DFT results

Calculations on YGaN2 (yttrium gallium nitride) (No. 61) with r2SCAN meta-GGA yield a volumetric mass density of 5.93 g/cc and an atomisation energy per atom of 5.19 eV/atom.
Calculations on Ga2ZnAs2S (No. 44) with r2SCAN meta-GGA yield a volumetric mass density of 4.92 g/cc, a formation energy with respect to competing phases of 51 meV/atom and an atomisation energy per atom of 3.22 eV/atom.
Calculations on Hf2O (P-3m1) with r2SCAN meta-GGA yield a volumetric mass density of 13.49 g/cc, an atomisation energy per atom of 7.04 eV/atom and a density of states at the Fermi energy of 0.214 per eV per atom.
With r2SCAN meta-GGA, we obtain for lead monotelluride (No. 194) a volumetric mass density of 7.93 g/cc, a formation energy with respect to competing phases of 13 meV/atom and an atomisation energy per atom of 3.04 eV/atom. As measured, PbTe (Fm-3m) has a cohesive energy of 465 kJ/mol (heats of formation). As measured, PbTe (altaite, Fm-3m) has a density of 8.16 g/cm³ (293 K).
Calculations on MnCoGe (manganese cobalt germanide) (No. 62) with r2SCAN meta-GGA yield a volumetric mass density of 7.96 g/cc, a formation energy with respect to competing phases of 21 meV/atom, an atomisation energy per atom of 4.17 eV/atom and a density of states at the Fermi energy of 0.16 per eV per atom.
Calculations on La2AgAuO6 (lanthanum silver gold oxide) (No. 13) with r2SCAN meta-GGA yield a volumetric mass density of 7.30 g/cc and an atomisation energy per atom of 5.08 eV/atom.
With r²SCAN+U, we obtain for ZnCuAsO4 (No. 62) a volumetric mass density of 5.77 g/cc.
With r2SCAN meta-GGA, we obtain for NbMo2C2 (niobium molybdenum carbide) (No. 166) a volumetric mass density of 8.55 g/cc, a formation energy with respect to competing phases of 66 meV/atom, an atomisation energy per atom of 6.86 eV/atom and a density of states at the Fermi energy of 0.48 per eV per atom.
Calculations on CuAsTeSe (No. 26) with r²SCAN+rVV10 yield a volumetric mass density of 5.73 g/cc and an atomisation energy per atom of 3.19 eV/atom.
With r2SCAN meta-GGA, we obtain for LiLaMg2 intermetallic (No. 216) a volumetric mass density of 3.13 g/cc, an atomisation energy per atom of 2.33 eV/atom and a density of states at the Fermi energy of 0.325 per eV per atom.
With revTPSS, we obtain for full-Heusler AlTiMn2 a volumetric mass density of 5.97 g/cc and a density of states at the Fermi energy of 0.40 per eV per atom.
With r2SCAN meta-GGA, we obtain for lithium niobite (LiNbO2) a volumetric mass density of 5.75 g/cc, a formation energy with respect to competing phases of -116 meV/atom and an atomisation energy per atom of 6.03 eV/atom.